La3AlO6 (Cmc21) was studied in Boltzmann equation in r2SCAN, where its share of the lattice thermal conductivity that is tunnelling between modes at 300 K by the Boltzmann equation in r2SCAN equals 12.95 %, its ratio of the best direction's lattice thermal conductivity to the worst's at 300 K by the Boltzmann equation in r2SCAN equals 1.69, its lattice thermal conductivity in r2SCAN at 300 K in the worst direction equals 2.25 W/(m K), its mean width of the phonons, as a share of their frequency, at 300 K by the Boltzmann equation in r2SCAN equals 2.50 % and its mean lattice thermal conductivity at 300 K by the Boltzmann equation in r2SCAN equals 2.97 W/(m K).
Within Boltzmann equation in r2SCAN, Ca2ZnO3 (Cmc21) is found to have a share of the lattice thermal conductivity that is tunnelling between modes at 300 K by the Boltzmann equation in r2SCAN of 3.17 %, a ratio of the best direction's lattice thermal conductivity to the worst's at 300 K by the Boltzmann equation in r2SCAN of 2.27, a lattice thermal conductivity in its worst direction at 300 K by the Boltzmann equation in r2SCAN of 7.82 W/(m K), a mean width of the phonons, as a share of their frequency, at 300 K by the Boltzmann equation in r2SCAN of 2.07 % and a mean lattice thermal conductivity in r2SCAN at 300 K of 11.5 W/(m K).
Cd2GeSe4 (I-4) was studied in Boltzmann equation in r2SCAN+rVV10, where its share of the lattice thermal conductivity that is tunnelling between modes at 300 K by the Boltzmann equation in r2SCAN equals 1.61 %, its ratio of the best direction's lattice thermal conductivity to the worst's at 300 K by the Boltzmann equation in r2SCAN equals 1.60, its lattice thermal conductivity in its worst direction at 300 K by the Boltzmann equation in r2SCAN equals 2.57 W/(m K), its mean width of the phonons, as a share of their frequency, at 300 K by the Boltzmann equation in r2SCAN equals 1.14 % and its mean lattice thermal conductivity in r2SCAN with dispersion forces at 300 K equals 3.61 W/(m K).
Within Boltzmann equation in r2SCAN, Y2CSe (R-3m) is found to have a share of the lattice thermal conductivity that is tunnelling between modes at 300 K by the Boltzmann equation in r2SCAN of 1.33 % and a mean width of the phonons, as a share of their frequency, at 300 K by the Boltzmann equation in r2SCAN of 1.62 %.